Calculated properties

compound & symmetry & method & result \\
\hline
MoRe$_{3}$O$_{8}$ & P2 & DFT (PBEsol) & logarithmic mean energy of the phonons that couple 40.9 meV; product of λ and the phonons' mean square energy 630 meV² \\
potassium nonachloroditungstate(III) & P6$_{3}$/m & r2SCAN+U+rVV10 & largest atomic moment 1.75 μB; magnetisation 0.00 T; lead of parallel spins over the best other order -136 meV per magnetic atom \\
GaAlTe$_{2}$ & P6$_{3}$mc & HSE06 hybrid DFT & calculated least direct gap 1.92 eV; calculated band gap with spin-orbit coupling 1.22 eV \\
Na$_{2}$AgPS$_{4}$ & I$\bar{4}$ & r2SCAN with the gap of HSE06, with independent particles & film's extinction coefficient k at 193 nm 1.39; film's refractive index n at 193 nm 2.31 \\
barium hexafluoroantimonate & P$\bar{1}$ & r2SCAN, of the electrons alone, at long wavelengths & birefringence 0.022; refractive index 1.489 \\
ScZr$_{2}$N$_{3}$ & P6$_{3}$/mmc & r2SCAN+rVV10 & net moment 0.00 μB/atom \\
ZrSe3 & P21/m & r2SCAN+rVV10 & energy of formation -1.24 eV/atom \\
Sn$_{3}$W$_{2}$O$_{9}$ & P$\bar{1}$ & TASK & calculated excess of the least direct gap over the band gap in TASK 0.11 eV \\
NbVTe$_{2}$Cl$_{6}$O$_{2}$F$_{8}$ & Pm & r2SCAN meta-GGA & bulk modulus 18 GPa \\
Al$_{3}$Si$_{2}$ & Pmma & r2SCAN meta-GGA & density 2.56 g/cm³; energy above competing phases 89 meV/atom; cohesive energy 3.94 eV/atom; states at Fermi level 0.28 per eV per atom \\
Cs$_{2}$RbTaO$_{4}$ & R$\bar{3}$ & PBE0 & calculated band gap 5.56 eV \\
Ni$_{6}$CrO$_{8}$ & Cmmm & r2SCAN+U+rVV10 & bulk modulus 191 GPa \\